{"formula": "bare ruthenium(0001)", "case": "tricarbonyl(1,3-cyclohexadiene)ruthenium adsorbed on a full inhibitor layer of (dimethylamino)trimethylsilane (bound by SiMe3(NMe2) → SiC5H14N* + ½ H2; 1.9 per nm²), less one molecule per cell,, 1.57 nm² cell, gas at 10 Pa", "xc": "transition-state theory on r2SCAN+rVV10", "remark": "not checked against measurements; the inhibitors move aside, over an unknown barrier; with estimated vibrations", "log10(equilibrium coverage) of the molecularly adsorbed species at 250 °C, as a fraction of sites and with reactions neglected": 0.0}